Simulation summary

DFT (LDA) predicts that a neutral Ti vacancy (site 2 of 3) in a sheet of ZrTi3Te4P2 (20-atom cell) has a work function φ of 5.19 eV. rev-vdW-DF2 predicts that a 2D sheet of Ta2CS2 has a work function φ of 5.69 eV.